Simulation summary

Calculations on Cl transfer to the surface (SiCl$_{4}$* → SiCl$_{3}$* + Cl*) on the Si-terminated Mo$_{3}$Si(110) slab with a preadsorbed F layer of 14.8 atoms nm⁻² (1.35 nm² cell) with optB88-vdW//rev-vdW-DF2 (remark: the same calculation in rev-vdW-DF2 missed its lab check on clean surfaces' barriers; the layer has a lower arrangement that the search missed; the barrier may be too high, as the path starts above the reactants' lowest state; the surface itself rearranges; the layer rearranges into a higher form than its reference, and a lower one may exist; may include a further rebuilding of the surface; no saddle was found on the path; the clean surface's value is doubtful) yield an energy of the proposed path's top less that on the clean surface, both relative to the gas of 1.87 eV.